Computed values

crystal & symmetry & method & result \\
\hline
Ba$_{3}$Mn$_{2}$S$_{6}$ & #139 & r²SCAN+rVV10 & shortest Mn–S bond length 2.31 Å; shortest Ba–S bond length 3.14 Å \\
Sn3S4 & C2/m & r²SCAN+rVV10 & shortest Sn–S bond length 2.56 Å \\
MgTa2O6 & Pbcn & r²SCAN & shortest Ta–O bond length 1.81 Å; shortest Mg–O bond length 2.07 Å \\
AuScS$_{2}$ & #166 & r²SCAN & shortest Au–S bond length 2.29 Å; shortest Sc–S bond length 2.58 Å \\